fluorinated α-Al2O3(0001), with 15.3 F per nm², reaction Al(acnac)2* + F* + Hacnac(g) → Al(acnac)3* + HF(g) (acnac = 4-iminopent-2-en-2-olate) at a top Al atom (originally bonded to 3 O and 3 F), 1.37 nm² cell / HSE06-D3(BJ)//r²SCAN+rVV10 (remark: not checked against measurements; a state may be metastable; crowded by its periodic images) / energy change on ligand uptake 0.84 eV
elementary step CHNH* → HCN* + H* on the Al/Cu-terminated η2-CuAl(001) surface, with cell axes ordered b < c < a / optB88-vdW//rev-vdW-DF2 (remark: the same calculation in rev-vdW-DF2 missed its lab check) / energy barrier for the surface reaction from the adsorbed initial state 1.70 eV
cubic Y2O3 (space group Ia-3), Zr on Y's site, charge 0, spin 1/2, on the Y site with 6 O at a mean 2.28 Å, about C3 symmetry, nucleus: O with 4 Y at 2.24 to 2.31 Å, 4.09 Å from the atom with the most spin, mean of 3 alike / r²SCAN on HSE06 geometries (remark: in a test radical the isotropic part was over 25% off the all-electron value) / ¹⁷O isotropic hyperfine coupling constant -9.91 MHz / axial component of the ¹⁷O hyperfine tensor, (A∥ − A_iso)/2 -2.27 MHz
gaseous LaH(OiPr), name: hydrido(isopropoxo)lanthanum / ωB97M-V//ωB97X-D3(BJ) (remark: not checked against measurements) / adiabatic electron affinity (EA_a) 0.66 eV
a-InGaZnO (In:Ga:Zn = 1:1:4), random O atom, defect-free / r²SCAN with half a core hole (remark: such values missed their lab check; a learned potential made the glass) / centroid of the O K-edge X-ray absorption spectrum between 528 and 548 eV, broadened by 1 eV, aligned to the experimental peak of ZnO and averaged over 48 sites 538.84 eV / normalized first moment of the O K-edge XAS over 528–548 eV (1 eV broadening, energy axis aligned to the experimental ZnO peak, lowest of 48 sites) 537.53 eV / centre of gravity of the oxygen K-edge X-ray absorption from 528 to 548 eV, with 1 eV broadening and the energy scale set by the measured ZnO peak, largest of 48 site values 539.37 eV / O K-edge centroid scatter (1σ, 48 sites) 0.33 eV / centroid of the O K-edge X-ray absorption spectrum from 528 to 548 eV, broadened by 1 eV, aligned to the experimental peak of ZnO and averaged over the 3 O sites coordinated by 2 Ga and 1 Zn 538.92 eV
amorphous SiO2 with 4.1 OH per nm², band of the Si-O stretch of O bonded to Hf and Si (one mode per cell) at the reacting site before the step O-H* + (O)2Hf(NEtMe)2* → (O)3Hf(NEtMe)* + HNEtMe (earlier: Hf(NEtMe)4 binds at O-H and loses NEtMe as HNEtMe, then the grafted group loses NEtMe as HNEtMe to another O-H), 1.5 nm² cell / GGA-PBEsol (remark: not checked against measurements; one small patch, and a learned potential made the glass) / IR intensity per cell from the dynamic dipole normal to the surface 4.3 km/mol
cubic GaAs, Se_As-V_As, net spin 1 μB at charge +1 and 0 μB at charge 0 / HISS (remark: one charge is never the lowest (negative U); other motions may carry the capture; one vibration describes it poorly; from an extrapolated curve; such barriers missed their lab check, and real ones can be far lower) / E_b (Marcus), electron capture, q = +1 0.13 eV
beta-Si3N4 (space group P63/m), Ge on Si's site next to Ge on Si's site, net spin 1 μB at charge -1 and 0 μB at charge -2, in a metastable form at charge -2 / HSE06 + one-dimensional multiphonon theory (remark: one charge is never the lowest (negative U); such values missed their lab check badly, and real capture can be far faster) / electron-capture cross section of the -1 charge state at room temperature, direct multiphonon process 1.9e-18 cm² / electron-capture cross section of the -1 charge state at 150 K, direct multiphonon process 8.9e-20 cm² / electron-capture cross section of the -1 charge state at 450 K, direct multiphonon process 8.7e-18 cm² / electron capture coefficient C_n at room temperature by direct multiphonon capture, initial charge state -1 2.6e-11 cm³/s / E_σ for electron capture near 300 K, initial charge state q = -1 0.11 eV
isolated Mn adatom on Ru(0001) under 1.5% biaxial compressive strain / RPBE (remark: the same calculation in r2SCAN+rVV10 missed its lab check on metal adatoms) / E_ad, free-atom reference (negative for exothermic adsorption) -3.017 eV
single H-for-Co substitution 3.0 Å under the mixed Co–Si termination of CoSi(100), H sits at the side of the vacancy, whose formation is included / rev-vdW-DF2 (remark: this method missed its lab check on pure metals; the clean slab may be magnetic) / ΔE_sub for H replacing Co, gas-phase ½ H₂ and ferromagnetic solid Co references 1.69 eV
bare InAs(110), band of the antisymmetric deformation of CH3 bonded to Si (mixed with the antisymmetric deformation of CH3 bonded to N; 7 modes per cell) at the reacting site after the step SiMe3(NMe2) → SiMe3* + NMe2*, 1.6 nm² cell / r²SCAN+rVV10 (remark: the product may have lower forms) / portion of the band attributable to the stated motion 79 %
PtAl intermetallic (space group P2₁3), free-standing 3.9 nm thick (100) film, 32 atomic layers, both faces Al/Pt-terminated and cut 0.92 Å above the next Al/Pt layer / PBEsol on rescaled r²SCAN geometries / density of states at the Fermi level 0.133 states/(eV atom)